crystal  system  method  remark  result
low-cristobalite SiO₂(101) carrying 4.9 non-geminal silanols per nm², with 4.9 HCl per nm² added  one impact of a neutral 25 eV Ar atom, incidence along the normal, b = 1.42 Å to Cl at height 2.3 Å above the top and b = 0.07 Å to H at height 0.8 Å above the top, aimed 0.1 Å from the highest Si atom, slab at 0 K  r²SCAN+rVV10 on r²SCAN geometries  not checked against measurements; one trajectory, not a mean  net energy change of the relaxed slab plus any departed species at rest, relative to the pristine slab and the free projectile 1.24 eV
rearranged form of amorphous Si3N4 with NH2 and NH  one impact of a neutral 5 eV O atom, incident along the normal, aimed at a point 0.1 Å from the highest Si atom, on a line that passes 0.60 Å from H 0.7 Å above the top and 0.66 Å from N at the top, slab at 0 K  RPBE on r²SCAN geometries  not checked against measurements; a longer run might end differently; one trajectory, not a mean; a learned potential made the glass  long-term energy change, relaxed O-bearing slab and sputtered species at rest, relative to the intact slab plus the free O projectile -2.06 eV